Simulation summary

We ran r2SCAN+SOC on the Li_Pd defect in Ca₂PtPd in #225 (substitution level 1/8) and found that its density of states within about 0.4 eV of the Fermi energy is 0.277 states/eV per atom.

When the Cl_S defect in FeRh₂S₄ in #141 (substitution level 1/16) is calculated with MS-PBEl, the density of states within about 0.4 eV of the Fermi energy is 0.515 states/eV per atom, the spin polarisation of the electronic states near the Fermi level is -1.77 %, the total spin moment m_s of the cell is 7.657 Bohr magnetons and the maximum atom-resolved spin moment is 2.109 Bohr magnetons.

When the Y_Sc defect in Sc₂IrCo in #123 (substitution level 1/16) is calculated with GGA-PBEsol, the density of states within about 0.4 eV of the Fermi energy is 0.425 states/eV per atom, the spin polarisation of the electronic states near the Fermi level is 11.78 %, the total spin moment m_s of the cell is 1.759 Bohr magnetons and the maximum atom-resolved spin moment is 0.398 Bohr magnetons.

We ran GGA-PBEsol on TaWCo₃Ni₃ in #38 and found that its density of states within about 0.4 eV of the Fermi energy is 0.697 states/eV per atom.

When the Al_Zn defect (14-fold site) in Pd₄Zn₂GaSn in #123 (substitution level 1/8) is calculated with r2SCAN meta-GGA, the density of states within about 0.4 eV of the Fermi energy is 0.347 states/eV per atom.

When the Al_Ta defect in rock-salt tantalum carbide (doped with 12.5% aluminum) is calculated with r2SCAN+SOC, the density of states within about 0.4 eV of the Fermi energy is 0.290 states/eV per atom.

We ran SOGGA11 on CaIr2RhAl4 in R-3m and found that its density of states within about 0.4 eV of the Fermi energy is 0.269 states/eV per atom.

When the Zn_In defect in Sc₃PtAu₂In₃ in #157 (substitution level 1/9) is calculated with r2SCAN+SOC, the density of states within about 0.4 eV of the Fermi energy is 0.464 states/eV per atom.

When TaTi₃Mo₂ in #123 is calculated with DFT-LDA, the density of states within about 0.4 eV of the Fermi energy is 1.484 states/eV per atom.

We ran r2SCAN+SOC on a neutral Sb vacancy in Zr6IrSb2 in P31m (27-atom cell) and found that its density of states within about 0.4 eV of the Fermi energy is 0.875 states/eV per atom.

We ran r2SCAN meta-GGA on the Oᵢ⁰ defect in NbPd₁₄Al in #123 (32-atom supercell) and found that its density of states within about 0.4 eV of the Fermi energy is 0.892 states/eV per atom.

When the Zn_In defect in HfPdAgIn in #216 (substitution level 1/8) is calculated with HSE06 hybrid DFT, the density of states within about 0.4 eV of the Fermi energy is 0.341 states/eV per atom.

When the Co_Ni⁰ defect in Co₂Pt₃Ni in #147 (36-atom supercell) is calculated with GGA-PBEsol, the density of states within about 0.4 eV of the Fermi energy is 1.152 states/eV per atom, the spin polarisation of the electronic states near the Fermi level is -48.83 %, the total spin moment m_s of the cell is 32.41 Bohr magnetons and the maximum atom-resolved spin moment is 1.914 Bohr magnetons.

We ran HSE12+SOC on Y3AlN in Cmcm and found that its density of states within about 0.4 eV of the Fermi energy is 0.462 states/eV per atom.

When CoIn₂Cu₂ in #69 is calculated with TM, the density of states within about 0.4 eV of the Fermi energy is 0.801 states/eV per atom, the spin polarisation of the electronic states near the Fermi level is -54.98 % and the maximum atom-resolved spin moment is 1.479 Bohr magnetons.

We ran MS-PBEl on the Ni_Al defect in MoAl₁₂ in #204 (doped with 4.17% nickel) and found that its density of states within about 0.4 eV of the Fermi energy is 0.449 states/eV per atom.

When the Al_Au⁰ defect (next to 4 Al, 6 Au, 3 Mg and 1 Sc) in MgScAu₄Al₂ in #166 (32-atom supercell) is calculated with GGA-PBEsol, the density of states within about 0.4 eV of the Fermi energy is 0.369 states/eV per atom.

We ran HSE06 hybrid DFT on the V_Ru⁰ defect in Ba₃RuN₃ in #176 (28-atom supercell) and found that its density of states within about 0.4 eV of the Fermi energy is 0.526 states/eV per atom.

When Hg substituting for In in Y4Zn3In in R-3m (1 in 4) is calculated with HSE06 hybrid DFT, the density of states within about 0.4 eV of the Fermi energy is 0.592 states/eV per atom.

When In5N4P in Cm is calculated with r2SCAN+SOC, the density of states within about 0.4 eV of the Fermi energy is 0.070 states/eV per atom.

We ran r2SCAN meta-GGA on the Sn_Ge defect (4-fold site) in Sr₂MgAu₄Ge₃ in #21 (substitution level 1/9) and found that its density of states within about 0.4 eV of the Fermi energy is 0.388 states/eV per atom.

We ran r2SCAN+rVV10 on the Pb_Al defect in L21-TiNi₂Al (substitution level 1/8) and found that its density of states within about 0.4 eV of the Fermi energy is 0.716 states/eV per atom.

We ran r2SCAN+SOC on HfZr₅N₃ in #65 and found that its density of states within about 0.4 eV of the Fermi energy is 0.446 states/eV per atom.

We ran rev-vdW-DF2 on ordered ZrTe₂.₅S₀.₅ in #6 and found that its density of states within about 0.4 eV of the Fermi energy is 0.256 states/eV per atom and its energy relative to the composition-weighted average of ZrS₃ and ZrTe₃ in their P21/m forms is 27.43 meV atom⁻¹.

We ran HISS on the V_Ag⁰ defect in MgAg₂Ga₅ in #55 (32-atom supercell) and found that its density of states within about 0.4 eV of the Fermi energy is 0.262 states/eV per atom.

When the Nb_Ni defect in gamma′-trinickel aluminide (substitution level 1/24) is calculated with r2SCAN meta-GGA, the density of states within about 0.4 eV of the Fermi energy is 0.705 states/eV per atom, the spin polarisation of the electronic states near the Fermi level is -20.01 % and the maximum atom-resolved spin moment is 0.355 Bohr magnetons.

When a neutral Ca vacancy in CaCoGa4 in Pmma (24-atom cell) is calculated with SG4, the density of states within about 0.4 eV of the Fermi energy is 0.452 states/eV per atom.

When the Cd_Zn defect (4-fold site) in Ba₃Zn₄Si₄ in #12 (substitution level 1/12) is calculated with vdW-DF-cx, the density of states within about 0.4 eV of the Fermi energy is 0.336 states/eV per atom.

When Ca₂ScPt₇P₃ in #119 is calculated with vdW-DF2, the density of states within about 0.4 eV of the Fermi energy is 0.326 states/eV per atom.

We ran GGA-PBEsol on the Lu_Y defect in MgYAu₄Zn₂ in #166 (substitution level 1/4) and found that its density of states within about 0.4 eV of the Fermi energy is 0.360 states/eV per atom.

We ran HSE06 hybrid DFT on the Sc_Ta defect in A15 Ta₃Au (doped with 16.7% scandium) and found that its density of states within about 0.4 eV of the Fermi energy is 0.637 states/eV per atom.

When the Mo_Te⁰ defect in TaMoS₃Te in #44 (24-atom supercell) is calculated with HISS (remark: doubtful: the cell, or its vacuum, may be too small for this result), the density of states within about 0.4 eV of the Fermi energy is 0.140 states/eV per atom.